crystal	space group	system	theory	remark	result	experimental value
ordered Hg0.5Cd0.5Se	P-4m2	temperature: 300	r2SCAN+rVV10	-	r2SCAN Boltzmann-transport lattice thermal conductivity κl along the best-conducting direction at room temperature 0.76 W/m-K; direction-averaged phonon thermal conductivity of the isotopically pure crystal at room temperature from the Boltzmann transport equation with r2SCAN 0.69 W/m-K; Γ_4ph/Γ_total of heat-carrying phonons (r2SCAN+vdW, 300 K) 49 %; phonon mean free path at which the normalized cumulative κL reaches 0.5 (BTE with r2SCAN, T = 300 K) 4.6 nm; r2SCAN phonon thermal conductivity in the a direction at room temperature from Boltzmann transport theory 0.76 W/m-K; lattice thermal cond. κ_latt ∥ b (T = 300 K, r2SCAN, Boltzmann eq.) 0.76 W/m-K	-
CaBi2O4	C2/m	-	r2SCAN+rVV10	-	r2SCAN Boltzmann-transport lattice thermal conductivity κl along the best-conducting direction at room temperature 6.35 W/m-K	-
Gd3Mg2AlSi2O12	I41/acd	temperature: 300	DFT-r2SCAN	without scattering by spins	r2SCAN Boltzmann-transport lattice thermal conductivity κl along the best-conducting direction at room temperature 6.22 W/m-K; direction-averaged phonon thermal conductivity of the isotopically pure crystal at room temperature from the Boltzmann transport equation with r2SCAN 6.03 W/m-K; r2SCAN phonon thermal conductivity in the a direction at room temperature from Boltzmann transport theory 6.22 W/m-K; lattice thermal cond. κ_latt ∥ b (T = 300 K, r2SCAN, Boltzmann eq.) 6.22 W/m-K; lattice thermal conductivity κL in the c direction at room temperature from the phonon BTE with the r2SCAN functional 5.56 W/m-K	-
chalcopyrite zinc germanium arsenide	-	temperature: 300	r2SCAN+rVV10	-	r2SCAN Boltzmann-transport lattice thermal conductivity κl along the best-conducting direction at room temperature 21.14 W/m-K; direction-averaged phonon thermal conductivity of the isotopically pure crystal at room temperature from the Boltzmann transport equation with r2SCAN 21.16 W/m-K; four-phonon contribution to the total scattering rate of heat-carrying phonons at room temperature (BTE, r2SCAN) 8.8 %; phonon mean free path at which the normalized cumulative κL reaches 0.5 (BTE with r2SCAN, T = 300 K) 242.3 nm; r2SCAN phonon thermal conductivity in the a direction at room temperature from Boltzmann transport theory 20.26 W/m-K; lattice thermal cond. κ_latt ∥ b (T = 300 K, r2SCAN, Boltzmann eq.) 20.26 W/m-K	thermal conductivity 0.11 W/(cm K) (300 K)
GaSbO4 (gallium antimonate)	Cmmm	temperature: 300	DFT-r2SCAN	-	r2SCAN Boltzmann-transport lattice thermal conductivity κl along the best-conducting direction at room temperature 44.54 W/m-K; direction-averaged phonon thermal conductivity of the isotopically pure crystal at room temperature from the Boltzmann transport equation with r2SCAN 33.48 W/m-K; four-phonon contribution to the total scattering rate of heat-carrying phonons at room temperature (BTE, r2SCAN) 4.2 %; phonon mean free path at which the normalized cumulative κL reaches 0.5 (BTE with r2SCAN, T = 300 K) 60.4 nm; r2SCAN phonon thermal conductivity in the a direction at room temperature from Boltzmann transport theory 18.82 W/m-K; lattice thermal cond. κ_latt ∥ b (T = 300 K, r2SCAN, Boltzmann eq.) 35.80 W/m-K	-
ZnAl2GeN4	I-42m	temperature: 300	DFT-r2SCAN	-	r2SCAN Boltzmann-transport lattice thermal conductivity κl along the best-conducting direction at room temperature 81.80 W/m-K; direction-averaged phonon thermal conductivity of the isotopically pure crystal at room temperature from the Boltzmann transport equation with r2SCAN 86.59 W/m-K; four-phonon contribution to the total scattering rate of heat-carrying phonons at room temperature (BTE, r2SCAN) 2.8 %; phonon mean free path at which the normalized cumulative κL reaches 0.5 (BTE with r2SCAN, T = 300 K) 333.9 nm; r2SCAN phonon thermal conductivity in the a direction at room temperature from Boltzmann transport theory 81.80 W/m-K; lattice thermal cond. κ_latt ∥ b (T = 300 K, r2SCAN, Boltzmann eq.) 81.80 W/m-K	-
BeAlB	F-43m	temperature: 300, grain: 1	DFT-r2SCAN	without scattering by electrons	r2SCAN Boltzmann-transport lattice thermal conductivity κl along the best-conducting direction at room temperature 29.23 W/m-K; direction-averaged phonon thermal conductivity of the isotopically pure crystal at room temperature from the Boltzmann transport equation with r2SCAN 29.68 W/m-K; r2SCAN phonon thermal conductivity in the a direction at room temperature from Boltzmann transport theory 29.23 W/m-K; lattice thermal cond. κ_latt ∥ b (T = 300 K, r2SCAN, Boltzmann eq.) 29.23 W/m-K; lattice thermal conductivity κL in the c direction at room temperature from the phonon BTE with the r2SCAN functional 29.23 W/m-K	-
AgCuSiTe3	Cc	temperature: 300	DFT-r2SCAN	-	r2SCAN Boltzmann-transport lattice thermal conductivity κl along the best-conducting direction at room temperature 1.80 W/m-K; direction-averaged phonon thermal conductivity of the isotopically pure crystal at room temperature from the Boltzmann transport equation with r2SCAN 1.72 W/m-K; four-phonon contribution to the total scattering rate of heat-carrying phonons at room temperature (BTE, r2SCAN) 17.0 %; phonon mean free path at which the normalized cumulative κL reaches 0.5 (BTE with r2SCAN, T = 300 K) 112.9 nm; r2SCAN phonon thermal conductivity in the a direction at room temperature from Boltzmann transport theory 1.76 W/m-K; lattice thermal cond. κ_latt ∥ b (T = 300 K, r2SCAN, Boltzmann eq.) 1.62 W/m-K	-